Simulation summary

Au₂Bi₂YEuCeCaO₁₂ [#1] by PBEsol -> mass density 8.34 g/cm³, energy relative to the most stable decomposition products 54 meV/atom, N(EF) 0.37 per eV per atom
RuCu₅O₄ [#47] by r²SCAN -> mass density 5.01 g/cm³, energy relative to the most stable decomposition products 247 meV/atom, crystal binding energy relative to isolated atoms 4.13 eV per atom, N(EF) 0.20 per eV per atom
NbCuO₃ [#161] by r2SCAN+U+rVV10 -> mass density 6.14 g/cm³, energy relative to the most stable decomposition products 48 meV/atom
Zr₂CI₂ [#166] by rev-vdW-DF2 -> mass density 6.51 g/cm³, energy relative to the most stable decomposition products -9 meV/atom, N(EF) 0.17 per eV per atom
CuRuFeMnTi₂ [#129] by r²SCAN -> mass density 7.59 g/cm³, energy relative to the most stable decomposition products 32 meV/atom, crystal binding energy relative to isolated atoms 4.94 eV per atom, N(EF) 0.42 per eV per atom
GeSi₂N₄ [#11] by r2SCAN+rVV10 -> mass density 4.00 g/cm³, crystal binding energy relative to isolated atoms 5.66 eV per atom
CrMnAsF [Pmmn] by r2SCAN+rVV10 -> mass density 5.83 g/cm³, energy relative to the most stable decomposition products 108 meV/atom, crystal binding energy relative to isolated atoms 4.00 eV per atom, N(EF) 0.30 per eV per atom
TaGa₂Se₅ [#1] by r2SCAN+rVV10 -> mass density 6.20 g/cm³, energy relative to the most stable decomposition products 40 meV/atom, crystal binding energy relative to isolated atoms 4.23 eV per atom, N(EF) 0.13 per eV per atom